Computed values

Crystal  System  Theory  Remark  Force pulling the fragment of 1 Al and 1 Cl back (at 65.42 fs) [eV/Å]  Force pulling the fragment of 1 Al and 1 Cl back (at 80.42 fs) [eV/Å]  Force pulling the fragment of 1 Al and 1 Cl back (at 93.92 fs) [eV/Å]
HCl-modified (0.9 nm⁻²) reconstructed a-Al₂O₃ surface with OH  recoil ejection of AlCl from the surface, kick along the outward normal to the group fragment of 1 Al and 1 Cl as a whole, which has 4 Al-O bonds to the surface and whose Al lies 2.50 Å below the highest atom, 1.11 nm² cell at 0 K, one trajectory after a recoil of 20.39 eV  r2SCAN molecular dynamics  a learned potential made the glass  0.93  0.76  0.62